Calculated properties

| crystal | space group | functional | result |
|---|---|---|---|
| Mg₄O₉Sb₂ | P3̄c1 | r2SCAN | bulk modulus 156 GPa |
| Mg-Pd-In compound MgPd₂In₃ | Cmcm | r2SCAN | formation energy -0.5 eV/atom |
| Li-Ba-Bi compound Li₄Ba₃Bi₄ | Immm | G₀W₀@r2SCAN | narrowing of the bands at the Fermi level by G0W0 from r2SCAN -12 %; occupied bandwidth by G0W0 from r2SCAN 3.52 eV; quasiparticle weight Z at the Fermi level by G0W0 from r2SCAN 0.683 |
| silver magnesium indium telluride (AgMg₂InTe₄) | I4̄2m | AMSET without the carriers' screening of phonons (r2SCAN's bands fitted to HSE06's, with spin-orbit coupling) | mobility of electrons at 300 K by AMSET 344 cm²/(V s); peak power factor with electrons at 300 K by AMSET 3.2 μW/(cm K²); Seebeck coefficient with 10¹⁹ electrons per cm³ at 300 K by AMSET -107 μV/K; peak figure of merit with electrons at 300 K for an assumed lattice 0.09; mobility of electrons at 300 K by AMSET along the second-best axis 357 cm²/(V s); rate at which polar phonons scatter electrons in the pure crystal at 300 K 28.8 per ps |
| ordered CuIn₀.₅Al₀.₅S₂ | I4̄2m | HSE06 | calculated band gap 1.8 eV |
| nickel vanadium sulfide (NiV₂S₄) | C2/m | r2SCAN | shear modulus 55 GPa; Young's modulus 135 GPa |
| NaCa3MgFeSi4O14 | P1 | HSE06, on the structure from r2SCAN+U, of the electrons alone, at long wavelengths | birefringence 0.049; refractive index 1.652 |
| rock-salt ScAs | Fm-3m | r2SCAN | density 4.84 g/cm³; energy above competing phases -409 meV/atom; states at Fermi level 0.11 per eV per atom |
| calcium lanthanum silver fluoride (Ca₂LaAgF₈) | I4/mmm | r2SCAN | density 4.53 g/cm³; energy above competing phases 38 meV/atom; cohesive energy 5.28 eV/atom |
| Ni-Ir compound Ni₅Ir | C2/m | r2SCAN | bulk modulus 236 GPa |
| Al4C3 | P63mc | HSE06 | net magnetic moment 0.0 μB/atom |
| ordered Zr₀.₂₅Ti₀.₇₅N | Pm3̄m | r2SCAN | density 5.89 g/cm³; energy above competing phases 74 meV/atom; cohesive energy 6.73 eV/atom; states at Fermi level 0.41 per eV per atom |